First-principles data

With r2SCAN, we obtain for an O atom (bonded to 1 In, 1 Ga and 2 Zn; to 1 In, 1 Ga and 1 Zn without the defect; 3.32 Å from the defect) at interstitial H (charge -1; as a hydroxyl; nearest metals Zn at 2.4 Å, Ga at 2.4 Å, Ga at 2.5 Å, Ga at 2.6 Å and In at 2.7 Å) in amorphous InGaZnO4 of low density (5.53 g/cm³) (remark: such values missed their lab check; a learned potential made the glass; metals trap two of the electrons, and in HSE06 such forms are almost never as stable as charge +1; includes a lasting rearrangement of the glass) a C_Q (e²qQ/h) of ¹⁷O of -2.67 MHz and a quadrupolar asymmetry of 0.41.
Calculations on surface-bound CH3CH(CH2)CH3 on the mixed Al/Ir-terminated (110) plane of IrAl (simulation cell of 1.02 nm² in the surface plane) with r2SCAN+rVV10//rev-vdW-DF2 (remark: not checked against measurements; at best metastable in rev-vdW-DF2; a forced packing, past saturation) yield an average formation energy per adsorbate at a coverage of 7.8 nm⁻², relative to gas-phase CH4 and H2 of 4.99 eV.